- Ca5N2Se2 in C2/m: r2SCAN mh* (11° from a*) 0.47 m₀, b-axis hole mass mh,b 1.9 m₀, valence-band hole effective mass at an angle of 11° to c 2.5 m₀
- Na2Se2Zn in #72: r2SCAN shifted to the HSE06 gap refractive index na at 589 nm 2.29, refractive index n along [010] at λ = 589 nm 2.26, refractive index along the c axis at 589 nm 2.37
- Cl3RhSe6 in #167: HSE06 calculated bandgap energy 2.60 eV
- IrPdZr4 in #124: r2SCAN interband ε2 at 3 eV 12, interband ε2 at 5 eV 10
- FeLi6O4 in #137: r2SCAN+U average Bader volume per Li atom 2.9 Å³, average Bader volume per Fe atom 12.5 Å³, average Bader volume per O atom 17.3 Å³
- HfPdSi in #189: r2SCAN absorptive part ε2 of the interband dielectric function averaged from 800 to 2500 nm 32
- AgCl6RbRu in #5: HSE06 calculated bandgap energy 1.42 eV
- Ni2Pd4P3 in Amm2: r2SCAN interband ε2 at 0.5 eV 52, interband ε2 at 0.75 eV 28, interband ε2 at 1 eV 23, interband ε2 at 1.25 eV 24, interband ε2 at 1.5 eV 21, interband ε2 at 2 eV 18
- CaSO4 in I41/a: r2SCAN formation energy per atom -2.34 eV/atom; vs experiment: CaSO4 (β): formation enthalpy -1420.8 kJ/mol (298 K)
- Li4GaSbO6 in C2: r2SCAN electron effective mass mn* (density of states) 0.52 m₀, conduction-band effective DOS at 300 K 9.5e+18 per cm³, energy offset of the second conduction band from the first 3.07 eV, hole effective mass mp* 3.3 m₀, mh* (DOS) 8.6 m₀, 300 K effective density of valence-band states NV 6.3e+20 per cm³
- K3Na(BO3)2 in P-3m1: r2SCAN formation energy per atom -2.02 eV/atom
- F11LiOV4 in #1: r2SCAN+U electron effective mass m* 8.50 m₀
- Co2PdPt2 in #12: r2SCAN G 79.4 GPa, modulus of elasticity in tension 211 GPa, Poisson's ratio σ 0.33, density 14.8 g/cm^3, modulus of hydrostatic compression 208 GPa, universal anisotropic index 0.71
- Bi14Br16Pd in #2: r2SCAN+rVV10 pressure coefficient of the band gap dE_g/dP -62.2 meV/GPa, calculated band-gap deformation potential dE_g/d ln V 1.14 eV, calculated V(∂Eg^dir/∂V) 1.21 eV, modulus of hydrostatic compression 18.3 GPa
- S2Zr in #11: r2SCAN principal component of the electric field gradient at the zirconium site -4.57 ×10²¹ V/m², EFG asymmetry parameter η at the Zr site 0.34, Zr NQCC (absolute value) 19.5 MHz, frequency of the uppermost Zr NQR line 5.71 MHz
- O4SeTl in #148: r2SCAN 2p-projected electron count per O site in the occupied bands 4.8, occupied O 2p band center relative to the valence band maximum -2.39 eV